TaNbC₂ (space group P4/mmm) was studied in DFT-PBE, where its resistivity–mean free path product in the basal plane equals 7.316 10⁻¹⁶ Ω m² and its ρλ along the c-axis equals 7.195 10⁻¹⁶ Ω m².